Calculated properties

Pt2Ni2CuRu3 (space group Fmmm), -1% biaxial strain in the (001) plane
functional: MS-B86bl
electronic density of states near the Fermi level (within about 0.2 eV): 1.395 states/eV per atom